First-principles data

We ran r²SCAN on hexagonal NbScC₂ (No. 194) and found that its calculated density is 5.71 g/cm^3, its decomposition energy ΔEd (compound minus competing phases) is 118 meV atom⁻¹, its cohesion energy is 7.05 eV atom⁻¹ and its Fermi-level density of states is 0.16 per eV per atom.